| Formula | System | Theory | Remark | Formation energy with E_F at the electrode Fermi level, relative to O₂ molecules [eV] |
|---|---|---|---|---|
| interstitial O in a heterostructure of monoclinic HfO₂(001) between TiN(111) electrodes | 0.9 Å from the electrode's outer plane at interface 1, 6.3×10¹³ per cm² | LAK | one site in one model; not checked against measurements | -5.16 |